With r²SCAN, we obtain for Sr2AlGe3 in Pnma, no. 62 a magnetic moment of 0.00 μB per atom.
Calculations on ScHfGe4 in Amm2, no. 38 with r²SCAN yield a magnetic moment of 0.00 μB per atom.
Calculations on Ti2Mo2C3 in R-3m, no. 166 with r²SCAN yield a magnetic moment of 0.00 μB per atom.
Calculations on Nb5Al2C3 in R-3m, no. 166 with PBEsol yield a magnetic moment of 0.00 μB per atom.
Calculations on AgIn3Sb2Te2 in P-4m2, no. 115 with r2SCANh yield a magnetic moment of 0.00 μB per atom.
Calculations on Ni6AlSi in P4/mmm, no. 123 with r²SCAN yield a magnetic moment of 0.16 μB per atom.
Calculations on Li2ZrWO6 in R3, no. 146 with PBEsol yield a magnetic moment of 0.00 μB per atom.
Calculations on BaCu2GeS4 in P3_121, no. 152 with r2SCAN+rVV10 yield a magnetic moment of 0.00 μB per atom.
Calculations on Mn4Fe2Ga3 in C2/m, no. 12 with r²SCAN (remark: the magnetic order is undecided) yield a magnetic moment of 0.65 μB per atom.
With HSE06, we obtain for LaBiO3 in R3c, no. 161 a magnetic moment of 0.00 μB per atom.
Calculations on CoPd2F9 in P-3 with r²SCAN yield a magnetic moment of 0.33 μB per atom.
Calculations on MnP-type PdGe with r²SCAN yield a magnetic moment of 0.00 μB per atom.
Calculations on ordered CdTe0.8S0.2 in R3m, no. 160 with HSE06+D3 yield a magnetic moment of 0.00 μB per atom.
With r²SCAN, we obtain for Ag2ZnGeSe2S2 in Pmn2_1, no. 31 a magnetic moment of 0.00 μB per atom.
With r²SCAN, we obtain for Mn3Sn in Fm-3m a magnetic moment of 0.84 μB per atom.
With r²SCAN, we obtain for L12 MnNi3 in Pm-3m, no. 221 a magnetic moment of 1.39 μB per atom. Measurements on MnNi3 (Pm-3m) find a saturation moment per atom of 1.1 μB (Cu3Au(L1_2) type, ordered, extrapolated to 0 K, highest reported value).
With r²SCAN, we obtain for Ca3SnTe4 in R-3m a magnetic moment of 0.00 μB per atom.
With r²SCAN, we obtain for Dy2NiAs2 in P6_3/mmc, no. 194 (remark: 4f moments left out) a magnetic moment of 0.00 μB per atom.
With r²SCAN, we obtain for Zn2TiON2 in P2_1, no. 4 a magnetic moment of 0.00 μB per atom.
With HSE06+D3, we obtain for AlS in R3m a magnetic moment of 0.00 μB per atom.
Calculations on Ni2AuTeO6 in P1, no. 1 with r2SCAN+U yield a magnetic moment of 0.00 μB per atom.
Calculations on AsSe2 in C2, no. 5 with r2SCAN+D4 yield a magnetic moment of 0.00 μB per atom.
Calculations on Rb2BaOsO6 in C2/m, no. 12 with r²SCAN yield a magnetic moment of 0.00 μB per atom.
Calculations on KNd2CuS4 in Cmcm with HSE06 (remark: 4f moments left out) yield a magnetic moment of 0.00 μB per atom.